Ca2RhN2 (space group I4/mmm), (001) surface, 6.1 Å film | optB88-vdW | surface energy per unit area: 1.05 J m-2
(010) Cu4Pt7 surface (space group P-1, #2), 13.8 Å film | r2SCAN | work function φ: 5.15 eV
PbSn3Te4 (space group Cmmm), neutral Te-on-Sn antisite (site 2 of 2), 32-atom cell | LDA | calculated gap between the highest occupied and lowest unoccupied levels: 0.000 eV
(101) Pd2Ge surface (space group I4/mmm, #139), 13.3 Å film | HSE06 | work function φ: 4.54 eV
CdAg2P2S6, neutral phosphorus-on-sulfur antisite defect in a sheet, 33-atom cell | PBEsol | calculated maximum gap around the Fermi energy: 1.608 eV | calculated gap between the highest occupied and lowest unoccupied levels: 0.000 eV
CuAuK4As2 (space group C2/m, #12) | r2SCAN | Debye temperature from elastic constants: 185.4 K
AlZn3Ag3 (space group P6_3/m, #176), neutral zinc-on-aluminum antisite defect, 28-atom cell, from the pure elements | PBEsol | defect formation enthalpy ΔH_f: 0.10 eV
Sr2PAt (space group R-3m), neutral At-on-Sr antisite, 28-atom cell | HSE06 (remark: doubtful) | calculated maximum gap around the Fermi energy: 0.852 eV | calculated gap between the highest occupied and lowest unoccupied levels: 0.852 eV
rutile-type ruthenium dioxide, neutral ruthenium vacancy, 24-atom cell | r2SCAN | density of states within about 0.4 eV of the Fermi energy: 0.510 states/eV per atom
alpha′-gallium(III) sulfide (space group Cc, #9), lithium-for-gallium substitution (site 1 of 2), 1 in 24 | GAM (remark: doubtful: the moment doesn't fit the electron count, so bands are partly filled on this k-mesh) | net spin magnetic moment per cell: 1.474 μ_B | highest spin magnetic moment among all atomic sites: 0.417 μ_B
SnTiZr2S2Se6 (space group P1, #1) | r²SCAN+D3(BJ) (remark: doubtful: it includes the strain energy of another functional's geometry) | alloy formation enthalpy from the Cm parent compounds ZrSnSSe3 and ZrTiSSe3: 9.346 meV per atom
(001) Cs5HBr4 surface (space group I4/mmm, #139), 17.6 Å film | PBEsol | VBM depth below vacuum: 3.83 eV
TiPd4Au3 (space group C2/m) | LDA | density of states within about 0.4 eV of the Fermi energy: 0.546 states/eV per atom
Ti3ZrC2Se2 (space group P3m1, #156), neutral selenium-on-titanium antisite defect (site 1 of 3), 32-atom cell | r2SCAN | mean radial displacement of the defect's first coordination shell (positive outward): 0.146 Å | greatest distance moved by any host atom: 0.168 Å
Y5TiN6 (space group C2/m) | r2SCAN | mean atomic volume: 13.6 Å3/atom
Pt8Ge (space group I4/mmm), (100) surface, 8.3 Å film | r2SCAN | work function φ: 5.13 eV
Al4Ga2N5As (space group Cm, #8), neutral aluminum-on-gallium antisite defect (next to 4 N), 24-atom cell, from the pure elements | PBEsol | defect formation enthalpy ΔH_f: -1.61 eV
(001) BiAgMg surface (space group P4/nmm, #129), 13.7 Å film | r2SCAN | density of states within about 0.2 eV of the Fermi energy: 0.173 states/eV per atom
wurtzite-stannite copper zinc germanium sulfide, vanadium-for-copper substitution, 1 in 8 | WC (remark: doubtful: the moment doesn't fit the electron count, so bands are partly filled on this k-mesh) | calculated gap between the highest occupied and lowest unoccupied levels: 0.000 eV
IrZn8, (100) film, about 8 Å thick ({110} on the underlying cubic axes) | HISS+SOC | work function φ: 3.87 eV
(100) Hg3SnSe4 surface (space group I-42m, #121), 15.7 Å film | r²SCAN+D3(BJ)-ATM+SOC (remark: doubtful: it includes the strain energy of another functional's geometry) | surface energy per unit area: 0.32 J m-2
Ta3Nb2Mo2P7 (space group P3m1), Zr substituting for Nb (site 2 of 2), 1 in 6 | HSE06 | density of states within about 0.4 eV of the Fermi energy: 0.252 states/eV per atom
Pd3Ni2Ir (space group Amm2, #38) | optB88-vdW | magnetic moment per atom: 0.47 μB/atom
ordered Sn0.6Si0.3Ge0.1 (space group Imm2, #44) | HSE06 | E_f: 0.14 eV/atom